First-principles data

| Formula | Case | Method | Remark | Result |
|---|---|---|---|---|
| amorphous Al2O3 surface with F at an areal density of 7.2 atoms/nm² | surface Al atom (bonded to 4 O and F, and to O of the adsorbate; 1.8 Å below the adsorbate-free surface's top heavy atom) beside intact adsorbed H2O2, adsorbed at an areal density of 0.90/nm² | r²SCAN ΔSCF on r²SCAN+rVV10 geometries | its lab check passed, but had no case like this; one small patch, and a learned potential made the glass; the surface is metastable, as it has a lower form; its calibration, in a metal, may not carry over; a bond of the surface opens | core-level Al 2p3/2 binding energy (from the vacuum level of the adsorbate-free surface, calibrated to one measured line) 81.88 eV |
| AlN(0001) surface with three F atoms per four surface Al atoms | surface Al atom (bonded to 3 N, and to O of the adsorbate; 1.7 Å below the adsorbate-free surface's top heavy atom) beside intact adsorbed EtOH, adsorbed at an areal density of 1.00/nm² | HSE06 ΔSCF on r²SCAN+rVV10 geometries | its lab check passed, but had no case like this; the slab has an unscreened polarization field; the slab's own field lowers the top's lines by roughly 0.55 eV against the substrate's; its calibration, in a metal, may not carry over; a bond of the surface opens | core-level Al 2p3/2 binding energy (from the vacuum level of the adsorbate-free surface, calibrated to one measured line) 80.36 eV |
| adsorbate-free Pt(111) | Al atom (in AlCl2; bonded to 2 Cl, and to 2 Pt of the surface) of the adsorbed product of the step AlCl3 → AlCl2* + Cl*, adsorbed at an areal density of 0.94/nm² | r²SCAN ΔSCF on r²SCAN+rVV10 geometries | its lab check passed, but had no case like this; the program warned about the relaxation's electronic state; its calibration, in a metal, may not carry over; the product may have lower forms | core-level Al 2p3/2 binding energy (from the Fermi level, calibrated to one measured line) 73.15 eV |
| bare Al(111) | surface Al atom (bonded to 9 Al, and to Co of the adsorbate; 0.2 Å above the adsorbate-free surface's top heavy atom; one of 3 alike) beside the adsorbed product of the step CoCp(CO)2 → Co(C5H5)(CO)* + CO*, coverage 0.91 per nm² | RPBE ΔSCF on r²SCAN+rVV10 geometries | its lab check passed, but had no case like this; the product may have lower forms | core-level Al 2p3/2 binding energy (from the Fermi level, calibrated to one measured line) 72.83 eV; core-level Al 2p3/2 binding-energy shift (relative to the substrate's own line) 0.18 eV |
| hydroxylated anatase TiO2(001), with 4.7 terminal OH per nm² | Al atom (in AlCl2; bonded to 2 Cl, and to 2 O of the surface) of the adsorbed product of the step O-H* + AlCl3 → O-AlCl2* + HCl, coverage 0.78 per nm² | PBEsol ΔSCF on r²SCAN+rVV10 geometries | its lab check passed, but had no case like this; the real surface's full reconstruction is left out; its calibration, in a metal, may not carry over; the product may have lower forms | core-level Al 2p3/2 binding energy (from the vacuum level of the adsorbate-free surface, calibrated to one measured line) 79.69 eV |
| bare (10-10) face of GaN | Al atom (in AlCl2; bonded to 2 Cl, and to 2 N and Ga of the surface) of reacted AlCl3 (split into AlCl2 (on Ga and N) and Cl (on Ga)), adsorbed at an areal density of 1.01/nm² | r²SCAN ΔSCF on r²SCAN+rVV10 geometries | its lab check passed, but had no case like this; its calibration, in a metal, may not carry over; other products may be lower | core-level Al 2p3/2 binding energy (from the vacuum level of the adsorbate-free surface, calibrated to one measured line) 79.77 eV |
| bare (110) face of NiAl | surface Al atom (bonded to 6 Ni and 4 Al, and to O of the adsorbate; 0.1 Å above the adsorbate-free surface's top heavy atom) beside intact adsorbed phenol, adsorbed at an areal density of 1.08/nm² | r²SCAN ΔSCF on r²SCAN+rVV10 geometries | its lab check passed, but had no case like this; its calibration, in a metal, may not carry over | core-level Al 2p3/2 binding energy (from the Fermi level, calibrated to one measured line) 72.73 eV |
| (100) surface of Si0.5Ge0.5 with each dimer capped by OH at silicon and H at germanium, the groups alternating sides along the row | Al atom (in C4H10Al; bonded to 2 C, and to O of the surface) of reacted AlEt3 (split into C4H11AlO (with OH from the slab, with no bond to the surface) and C2H5 (on Si)), adsorbed at an areal density of 0.82/nm² | r²SCAN ΔSCF on r²SCAN+rVV10 geometries | its lab check passed, but had no case like this; one random arrangement of the alloy; its calibration, in a metal, may not carry over; other products may be lower | core-level Al 2p3/2 binding energy (from the vacuum level of the adsorbate-free surface, calibrated to one measured line) 78.47 eV |
| TiN(111), with a full layer of O in the places of the next N, and H on one O in three | Al atom (in C2H6Al; bonded to 2 C, and to 2 O of the surface) of the adsorbed product of the step O-H* + AlMe3 → O-AlMe2* + CH4, coverage 1.08 per nm² | RPBE ΔSCF on r²SCAN+rVV10 geometries | its lab check passed, but had no case like this; an idealized termination; its calibration, in a metal, may not carry over; the product may have lower forms | core-level Al 2p3/2 binding energy (from the Fermi level, calibrated to one measured line) 73.64 eV |
| bare wurtzite ZnO(10-10) | Al atom (in CH3Al; bonded to C, and to 3 O of the surface) of the adsorbed product of the step AlMe2* → AlMe* + Me* (earlier: AlMe3 monomer dissociates at its bond to Me), coverage 0.75 per nm² | r²SCAN ΔSCF on r²SCAN+rVV10 geometries | its lab check passed, but had no case like this; its calibration, in a metal, may not carry over; the product may have lower forms | core-level Al 2p3/2 binding energy (from the vacuum level of the adsorbate-free surface, calibrated to one measured line) 78.41 eV |
| Ir(111), with a quarter layer of O in fcc hollows (2×2) | Al atom (bonded to 3 H and N) of intact adsorbed AlH3(NMe3), coverage 0.98 per nm² | RPBE ΔSCF on r²SCAN+rVV10 geometries | its lab check passed, but had no case like this; its calibration, in a metal, may not carry over; at best metastable, as a reacted form is lower | core-level Al 2p3/2 binding energy (from the Fermi level, calibrated to one measured line) 72.12 eV |
| amorphous SiO2 surface with F at an areal density of 4.1 atoms/nm² | Al atom (bonded to 3 Cl, and to O of the surface) of intact adsorbed AlCl3, adsorbed at an areal density of 0.69/nm² | HSE06 ΔSCF on r²SCAN+rVV10 geometries | its lab check passed, but had no case like this; one small patch, and a learned potential made the glass; the surface is metastable, as it has a lower form; its calibration, in a metal, may not carry over | core-level Al 2p3/2 binding energy (from the vacuum level of the adsorbate-free surface, calibrated to one measured line) 80.99 eV |
| (0001)-oriented β-Si3N4 with 6.0 F per nm² and 6.0 NH per nm² | Al atom (bonded to 3 Cl, and to F of the surface) of intact adsorbed AlCl3, adsorbed at an areal density of 0.67/nm² | HSE06 ΔSCF on r²SCAN+rVV10 geometries | its lab check passed, but had no case like this; its calibration, in a metal, may not carry over | core-level Al 2p3/2 binding energy (from the vacuum level of the adsorbate-free surface, calibrated to one measured line) 80.96 eV |
| bare β-Ga2O3(010) | Al atom (in CH3AlCl; bonded to C and Cl, and to 2 O of the surface) of reacted AlMe2Cl (split into CH3AlCl (on Ga and O) and CH3 (on Ga)), coverage 0.73 per nm² | PBEsol ΔSCF on r²SCAN+rVV10 geometries | its lab check passed, but had no case like this; the surface is metastable, as it has a lower form; its calibration, in a metal, may not carry over; other products may be lower | core-level Al 2p3/2 binding energy (from the vacuum level of the adsorbate-free surface, calibrated to one measured line) 79.87 eV |
| bare monoclinic ZrO2(-111) | Al atom (bonded to 3 C, and to O of the surface) of intact adsorbed AlEt3, coverage 0.75 per nm² | HSE06 ΔSCF on r²SCAN+rVV10 geometries | its lab check passed, but had no case like this; its calibration, in a metal, may not carry over | core-level Al 2p3/2 binding energy (from the vacuum level of the adsorbate-free surface, calibrated to one measured line) 77.12 eV |
| surface-hydroxylated m-HfO2(-111) (2.3 OH_t and 2.3 OH_br per nm²) | Al atom (in C2H6Al; bonded to 2 C, and to 2 O of the surface) of the adsorbed product of the step O-H* + AlMe3 → O-AlMe2* + CH4, adsorbed at an areal density of 0.76/nm² | HSE06 ΔSCF on r²SCAN+rVV10 geometries | its lab check passed, but had no case like this; its calibration, in a metal, may not carry over; the product may have lower forms | core-level Al 2p3/2 binding energy (from the vacuum level of the adsorbate-free surface, calibrated to one measured line) 78.04 eV |